r²SCAN+rVV10 predicts that C11H12CoN2O4 in P-1 has an effective mass of electrons at an angle of 5° to the crystallographic a axis of 8.5 m_0 and an effective mass of electrons (6° from the normal to the a–c plane) of 20 m_0.
r2SCAN predicts that Ag3Cu2Pd3 in Immm has a closest Pd–Cu contact distance of 2.59 Å, a closest Cu–Ag contact distance of 2.64 Å and a closest Pd–Ag contact distance of 2.81 Å.
r2SCAN predicts that Sc5Mg2RuRh2 in P4/mbm has a bulk resistivity times mean free path along the axis where the product is largest of 46.3 ×10⁻¹⁶ Ω m².
r²SCAN+U gives CaMnF4 in C2/c a hole effective mass at 2° from [10−1] of 3.5 m_0, an effective hole mass parallel to b of 9.8 m_0 and a hole effective mass at 21° from [101] of 26 m_0.
r²SCAN+rVV10 predicts that Mn2Rb3S4 in C2/c has a mean Rb Bader volume of 27.9 Å^3, a mean Mn Bader volume of 13.2 Å^3 and a mean S Bader volume of 34.6 Å^3.
r2SCAN gives Ag2ScZn in F-43m a Sc 3d PDOS at E_F (states/eV/Sc atom) of 1.68, an Ag 4d PDOS at E_F (states/eV/Ag atom) of 0.062 and a Zn 3d PDOS at E_F (states/eV/Zn atom) of 0.012.
r2SCAN predicts that AgAuZn in Imm2 has an enthalpy of formation of -0.1 eV/atom.
r²SCAN+rVV10 predicts that HInS in C2/m has a m_h* (6° from c*) of 1.3 m_0, a hole effective mass at 6° from the a axis of 5.4 m_0 and an effective hole mass parallel to b of 5.8 m_0.
r2SCAN gives CaCuScTe2Se in Cmcm a m_e* along a of 0.39 m_0, a b-axis electron effective mass of 0.84 m_0 and an electron effective mass along c of 1.1 m_0.
r2SCAN gives Ag5Al2Ga in Immm an Ag 4d orbital occupancy per atom of 9.8, a silver 4d band centre (filled states only, Fermi level at zero) of -5.28 eV, a Ga 4s orbital occupancy per atom of 1.3, a gallium 4s band centre (filled states only, Fermi level at zero) of -5.62 eV, a Ga 4p orbital occupancy per atom of 2.2 and a gallium 4p band centre (filled states only, Fermi level at zero) of -3.72 eV.
r2SCAN predicts that Au2Mg4Zn in R-3m has an interband imaginary permittivity ε″ at 3 eV of 4.6 and an interband imaginary permittivity ε″ at 5 eV of 3.3.
r²SCAN+rVV10 predicts that C13H12AlCl3N2 in P-1 has an energy offset between the first and second valence bands of 0.03 eV.